- non-crystalline Hf₂₄Ti₄.₇Al₃Zr₂O₆₆.₂: r2SCAN+rVV10 (remark: a learned potential made the glass) vibrational specific heat (harmonic, T = 100 K) 0.126 J/g·K, vibrational specific heat (harmonic, T = 150 K) 0.192 J/g·K, vibrational specific heat (harmonic, T = 200 K) 0.246 J/g·K, vibrational specific heat (harmonic, T = 250 K) 0.286 J/g·K, vibrational specific heat (harmonic, T = 300 K) 0.316 J/g·K, vibrational specific heat (harmonic, T = 400 K) 0.355 J/g·K
- non-crystalline La₃₀.₈Zr₅Hf₂.₇O₆₁.₅: r2SCAN+rVV10 (remark: a learned potential made the glass) minimum thermal conductivity at room temperature (Cahill-Pohl model) 0.73 W/(m·K), high-temperature k_min from the Cahill model 0.79 W/(m·K), longitudinal elastic wave speed 4.53 km/s, shear wave velocity 2.26 km/s
- non-crystalline Si:H (66 at.% Si and 34 at.% H, mass density 2.067 g cm⁻³): r2SCAN+rVV10 (remark: a learned potential made the glass) vibrational specific heat (harmonic, T = 500 K) 1.04 J/g·K, vibrational specific heat (harmonic, T = 600 K) 1.09 J/g·K
- amorphous titanium niobium lanthanum oxide (Ti<sub>0.53</sub>Nb<sub>0.37</sub>La<sub>0.1</sub>O<sub>2.135</sub>): r2SCAN+rVV10 (remark: a learned potential made the glass) average Born effective charge of La 4.65 e, average Born effective charge of Nb 6.22 e, average Born effective charge of O -2.56 e, average Born effective charge of Ti 5.11 e
- non-crystalline germanium-sulfur (46 at.% Ge and 54 at.% S): DFT (r2SCAN) (remark: a learned potential made the glass) static dielectric constant 15.116
- non-crystalline Zn₂₂.₄Sn₁₈.₄O₅₉.₂: r2SCAN+rVV10 (remark: a learned potential made the glass) dens. 6.230 g/cm^3, elastic modulus 110.391 GPa, mean cation coordination number 5.075, avg. bond length 2.041 Å, ΔE_form -1.677 eV/atom
- amorphous Ge-doped HfO<sub>2</sub> (8 cation % Ge): r2SCAN+rVV10 (remark: a learned potential made the glass) average Born effective charge of Ge 3.69 e, average Born effective charge of Hf 5.00 e, average Born effective charge of O -2.45 e
- non-crystalline LaAlO₃, Na interstitial (Naᵢ): hybrid DFT (HSE06) (remark: this method missed its lab check; a learned potential made the glass; only 2 of 6 sites gave a value) σ[ε_vert(0→+1) − E_VBM] over sites 0.03 eV
- non-crystalline Hf₂Si₂N₂O₅, holes trapped by the film itself: hybrid DFT (HSE06) (remark: this method missed its lab check in oxides; a learned potential made the glass) σ[ε_vert(+1→0) − E_VBM] over sites 0.24 eV
- amorphous Zn70Sn30 oxide: r2SCAN+rVV10 (remark: a learned potential made the glass; this method failed its lab check; its conductivities tend to be low) Allen–Feldman κ at 100 K 0.466 W/(m·K), Allen–Feldman κ at 150 K 0.605 W/(m·K), Allen–Feldman κ at 200 K 0.699 W/(m·K), Allen–Feldman κ at 250 K 0.763 W/(m·K), Allen–Feldman κ at 400 K 0.860 W/(m·K), Allen–Feldman κ at 500 K 0.889 W/(m·K)
- non-crystalline Hf₁₉.₇Zr₁₁.₃Al₄.₂O₅₇.₆N₇.₁: r2SCAN+rVV10 (remark: a learned potential made the glass) ε∞ 4.64, static dielectric constant 20.5
- non-crystalline gallium-germanium-tellurium-sulfur (14 at.% Ga, 40 at.% Ge, 23 at.% Te and 23 at.% S): r2SCAN+D3 (remark: a learned potential made the glass) energy of formation per atom -0.145 eV/atom
- amorphous Si44H30C19O7 at 2.209 g/cm³: r2SCAN+rVV10 (remark: a learned potential made the glass; this method failed its lab check; its conductivities tend to be low) Allen–Feldman κ at 100 K 0.303 W/(m·K), Allen–Feldman κ at 150 K 0.427 W/(m·K), Allen–Feldman κ at 200 K 0.513 W/(m·K), Allen–Feldman κ at 250 K 0.574 W/(m·K), Allen–Feldman κ at 400 K 0.676 W/(m·K), Allen–Feldman κ at 500 K 0.710 W/(m·K)
- non-crystalline antimony-selenium (48 at.% Sb and 52 at.% Se): r2SCAN+rVV10 (remark: a learned potential made the glass; this method failed its lab check; its conductivities tend to be low) Allen–Feldman κ at 100 K 0.154 W/(m·K), Allen–Feldman κ at 150 K 0.163 W/(m·K), Allen–Feldman κ at 200 K 0.167 W/(m·K), Allen–Feldman κ at 250 K 0.169 W/(m·K), Allen–Feldman κ at 400 K 0.172 W/(m·K), Allen–Feldman κ at 500 K 0.172 W/(m·K)
- non-crystalline SiO₂: r2SCAN+rVV10 (remark: a learned potential made the glass; this method failed its lab check; its conductivities tend to be low) κAF(300 K) 0.999 W/(m·K), thermal diffusivity a (T = 300 K) 0.611 mm²/s
- amorphous iron-zirconium-boron (68 at.% Fe, 6 at.% Zr and 26 at.% B): DFT (r2SCAN) (remark: a learned potential made the glass) vibrational specific heat (harmonic, T = 500 K) 0.504 J/g·K, vibrational specific heat (harmonic, T = 600 K) 0.514 J/g·K